## InGaZnO4 [P2/m, No. 10], fluorine replacing oxygen next to magnesium replacing zinc, Ga and Zn ordered in rows, charge +1, on the O site with 1 Zn at 1.98 Å and 3 In at 2.15 to 2.17 Å
DFT (r2SCAN) results
remark: such values missed their lab check
initial-state O 1s BE shift vs. pristine bulk (one atom, 2.2 Å from defect center): 0.05 eV
initial-state O 1s core-level shift (CLS) in binding energy vs. pristine bulk, mean over 2 atoms 2.3 Å from the defect centre: -0.01 eV
initial-state O 1s BE shift vs. pristine bulk (one atom, 3.1 Å from defect center): 0.41 eV
initial-state O 1s core-level shift (CLS) in binding energy vs. pristine bulk, mean over 2 atoms 3.5 Å from the defect centre: 0.35 eV
initial-state O 1s BE shift vs. pristine bulk (one atom, 3.6 Å from defect center): 0.62 eV
initial-state O 1s core-level shift (CLS) in binding energy vs. pristine bulk, mean over 2 atoms 3.7 Å from the defect centre: 0.56 eV

## gas-phase dissociative ionization e⁻ + MoCpMe(CO) → MoCp(CO) + CH3⁺ + 2 e⁻
B2GP-PLYP-D3(BJ)//ωB97X-D3(BJ) results
remark: not checked against measurements; a ground state's spin is unsure; spin-contaminated
0 K thermochemical threshold energy: 12.08 eV

## non-crystalline In–Ga–Zn oxide with [In]:[Ga]:[Zn] = 4:2:3, Ga atom (bonded to 4 O; 3.82 Å from the defect) at interstitial H (charge -1; as H on metal; nearest metals In at 1.9 Å, In at 1.9 Å, Ga at 2.8 Å, Ga at 2.9 Å and In at 3.2 Å)
DFT (r2SCAN) results
remark: such values missed their lab check; a learned potential made the glass; usually not the lowest form at this charge
⁷¹Ga C_Q: -12.5 MHz
quadrupolar asymmetry parameter η_Q: 0.49

## the aqueous equilibrium [CeF2(H2O)6]⁺ + F⁻ ⇌ [CeF3(H2O)3] + 3 H2O
r2SCAN-D4/SMD//B3LYP-D4 with no outer waters results
remark: the same calculation in ωB97M-V/SMD missed its lab check; the method's mean absolute error on like measurements is 8.8 log units; Ce's f orbital was held fixed, which can move it by several kJ/mol
common logarithm of the equilibrium binding constant at 25 °C: 14.5

## Al(C2H5)2Cl* → Al(C2H5)Cl* + C2H5* on Al-terminated Al3Ta(110)
harmonic transition-state theory on RPBE//rev-vdW-DF2 results
remark: no saddle was found on the path
log10 k_f(200 °C) in s⁻¹: 12.6
log10 k_f(300 °C) in s⁻¹: 12.7
log10 k_f(400 °C) in s⁻¹: 12.9
log₁₀(k_−1/s⁻¹), reverse step, per site with θ = 1 for each reacting adsorbate, T = 300 °C: 11.7
common logarithm of the reaction probability per molecule striking the surface from the gas at 300 °C: -1.5

## amorphous SiO2 with a surface Si-CH3 density of 4.1 nm⁻², etch step (*O)2Si(CH3)2 + HCl(g) → (*O)SiCl(CH3)2 + *OH (HCl breaking the Si-O back bond), at the Si that starts bonded to O at 1.64, O at 1.65, C at 1.84 and C at 1.85 Å, whose 1.65 Å bond breaks, 1.45 nm² cell
HSE06-D3(BJ)//r2SCAN+rVV10 results
remark: r2SCAN+rVV10 missed its lab check on barriers; may include the release of crowding strain; one patch of a glass that a learned potential made; one site of one small amorphous model
activation energy E_a with respect to the adsorbed reactant state: 1.41 eV
transition-state energy relative to the separated reactants: 1.08 eV
backward barrier: 0.75 eV

## bare Ru(0001), reaction HfI4 → HfI3* + I* at a full inhibitor layer of acetylacetone (enol) (bound by Hacac → C5H7O2* + ½ H2; 2.5 per nm²), 1.57 nm² cell, gas at 10 Pa
transition-state theory on rev-vdW-DF2//r2SCAN+rVV10 results
remark: not checked against measurements; from a constrained structure, not a true saddle; other bonds change too; the inhibitors move aside, over an unknown barrier; with estimated vibrations
log k_b (base 10, backward reaction, s⁻¹) at 250 °C: 12.0

## wurtzite BeO, magnesium replacing beryllium, neutral, averaged over directions
HSE06 (partly with r2SCAN force constants) + T-matrix and Boltzmann transport results
remark: the same calculation in r2SCAN missed its lab check
κ_ph (T = 300 K, n_def = 1 × 10¹⁷ cm⁻³): 382 W/m-K
k_L (300 K, defect conc. 1e18 cm⁻³): 378 W/m-K
lattice thermal conductivity at 300 K for a defect concentration of 1 × 10¹⁹ cm⁻³: 345 W/m-K
300 K lattice thermal conductivity at a defect density of 1E20 cm-3: 211 W/m-K
κ_L at 300 K with 1 × 10²¹ defects/cm³: 75.0 W/m-K